Computed values

crystal & space group & case & method & remark & result \\
\hline
germanium vacancy (V_Ge) in the vicinity of the Ge(001)-HfO$_2$ interface & - & 0.5 Å into the Ge from interface 1, the upper (001) face of Ge against HfO2, at a site bonded to 2 Ge + 2 O, Fermi level at the VBM of Ge, against Ge & HISS & one site in one model; includes a wider rearrangement of the stack; not converged with the cell's size; not checked against measurements & formation energy, charge state -2 2.97 eV; formation energy, charge state -3 4.06 eV; formation energy, charge state -4 5.35 eV \\
α-cristobalite SiO$_2$(101) surface with 4.9 single silanol groups per nm² & - & band of the O-H stretch of OH bonded to Hf (the higher in wavenumber of 2 such; one mode per cell) at the reacting site after the step O-HfCl2(OH)* + H2O → O-HfCl(OH)2* + HCl (earlier: HfCl4 binds at O-H and loses Cl as HCl, then H2O replaces the grafted group's Cl with OH, releasing HCl), 1.6 nm² surface cell & r2SCAN+rVV10 & not checked against measurements; the product may have lower forms & absolute IR intensity A per cell (E-field perpendicular to the surface) 97 km/mol \\
clean (-111)-oriented monoclinic HfO$_2$ surface & - & surface Hf atom (bonded to 6 O, and to F of the adsorbate; 1.1 Å below the adsorbate-free surface's top heavy atom) beside intact adsorbed CHF3, at a coverage of 0.76/nm² & PBEsol ΔSCF on r2SCAN+rVV10 geometries & its lab check passed, but had no case like this; its calibration, in a metal, may not carry over; less sure for a transition metal in a compound & Hf 4f7/2 core-level binding energy (CLBE, from the surface's pre-adsorption vacuum level, aligned to one measured peak) 21.53 eV \\
adsorbed Al(CH$_3$)$_2$ on RhAl(110) (mixed Al/Rh termination, Al precoverage 9.9 nm⁻²) & - & supercell area of 1.01 nm² & rev-vdW-DF2 & - & q$_{ads}$ (Bader) 0.33 e; work-function difference between the surface with and without the adsorbate -0.11 eV; wavenumber of the stiffest harmonic adsorbate mode 2991 cm⁻¹ \\
Si-Si cleavage by HF$_2$⁻(aq) in silicon modeled as the SiH$_3$-SiH$_3$ cluster & - & 4 added explicit waters, c(etchant) = 1 mol/L, along the associative path & ωB97M-V/C-PCM//B3LYP-D4 & this method missed its lab check; the change with temperature is unreliable & base-10 logarithm of the per-bond Eyring rate in s⁻¹ at 80 °C and an etchant concentration of 1 mol L⁻¹ -2.7 \\
a 4-atom Mg cluster on monolayer 1T-HfS2 & - & unreacted with the surface & HSE06+D3(BJ)//r2SCAN+rVV10 & the same calculation in r2SCAN+rVV10 missed its lab check; the program warned about an electronic state; the flat form isn't level & flat-lying to heaped or upright conversion energy -0.28 eV \\
adsorbate-free Mo(110) & - & surface Mo atom (bonded to 10 Mo, and to W and Cl of the adsorbate; 0.1 Å above the adsorbate-free surface's top heavy atom; one of 2 alike) beside reacted WOCl4 (split into Cl3OW (on Mo) and Cl (on Mo)), at a coverage of 0.89/nm² & PBEsol ΔSCF on r2SCAN+rVV10 geometries & its lab check passed, but had no case like this; other products may be lower & E$_B$(Mo 3d5/2) (E$_F$ = 0, calibrated to one experimental line) 227.63 eV; XPS chemical shift of Mo 3d5/2 from the substrate component -0.27 eV \\
additional Br atom in a-TaN & - & in one cell, at the highest saddle of the easiest endless path, with nearby atoms N 2.36, Ta 2.36, Ta 2.50, Ta 2.83, Ta 2.87 Å away & DFT-r2SCAN & a learned potential made the glass & QTAIM charge on Br -0.61 e; estimated partial volume per Br atom 26.9 Å³; largest displacement of any host atom (here Ta) 1.82 Å \\
amorphous phase of In-Ga-Zn-O with 1:2:1 cation stoichiometry & - & Ga atom (with a share of the trapped electrons; neighbours O at 1.84, 1.89 and 1.91 Å; nearest metal In at 2.85 Å; 1.7 Å from the defect) at an O vacancy (charge 0; the missing O was bonded to 1 In, 1 Ga and 1 Zn; nearest metals Ga at 1.7 Å, In at 1.8 Å, Zn at 1.9 Å, Ga at 3.7 Å and In at 4.0 Å) & HSE06 on r2SCAN geometries & such values missed their lab check; a learned potential made the glass & ⁷¹Ga quadrupolar coupling constant C_Q -16.2 MHz; electric-field-gradient (EFG) asymmetry η 0.27 \\
bixbyite In$_2$O$_3$ & Ia-3 & Ge–Zn complex (Ge$_{\mathrm{In}}$–Zn$_{\mathrm{In}}$), charge +1, spin 1/2, on the In site with 6 O at a mean 2.18 Å and the In site with 6 O at a mean 2.19 Å, about C1 symmetry, nucleus: In with 6 O at 2.16 to 2.26 Å, 2.26 Å from the atom with the most spin & DFT-HSE06 & a lower, rearranged state exists; the isotropic part lacks core polarization & smallest-magnitude principal component of the indium-115 hyperfine interaction -78.2 MHz; A(¹¹⁵In) principal value (second largest in magnitude) -79.8 MHz; A(¹¹⁵In) principal value (largest in magnitude) -82.9 MHz \\
amorphous phase of In-Ga-Zn-O with 1:4:1 cation stoichiometry & - & Ga atom (bonded to 4 O; 3.88 Å from the defect) at an O vacancy (charge 0; the missing O was bonded to 1 In, 1 Ga and 2 Zn; nearest metals Zn at 1.7 Å, In at 1.7 Å, Zn at 1.8 Å, Ga at 2.4 Å and Ga at 3.6 Å) & LAK on r2SCAN geometries & such values missed their lab check; a learned potential made the glass & ⁷¹Ga quadrupolar coupling constant C_Q -3.7 MHz \\
MgO & - & B–Na complex (B$_{\mathrm{Mg}}$–Na$_{\mathrm{Mg}}$), charge -1, spin 1/2, about Cs symmetry, nucleus: B with 3 O at 1.52 to 1.57 Å, 2 Mg at 2.53 Å and 1 Na at 2.56 Å, part of the defect and with the most spin & PBEsol on HSE06 geometries & - & isotropic hyperfine parameter a for ¹¹B 524 MHz; dipolar hyperfine coupling T of ¹¹B (A∥ = a$_{iso}$ + 2T) 28.5 MHz; ¹¹B quadrupolar coupling constant C$_Q$ -0.55 MHz; ∫(ρ↑ − ρ↓) dV over the atom's Voronoi cell 0.511 electrons \\